At the DFT-HSE06 level, a neutral Al vacancy (next to 3 As and 1 Sb) in In5Al2As4Sb3 in Cm (28-atom cell) shows a calculated electronic gap between occupied and empty levels of 0.000 eV.
At the DFT (LDA) level, the (1 0 0) facet of Be1 S2 Zn1 in No. 33 (9.3-Å-thick slab) shows a valence band maximum below the vacuum level of 6.41 eV.